First-principles data

Ta3W2VC6 in P-6, hexagonal
functional: DFT-PBE
remark: doubtful: it includes the strain energy of another functional's geometry
formation energy referenced to the P-6 phases of VTaC2 and WTaC2: 0.476 meV atom⁻¹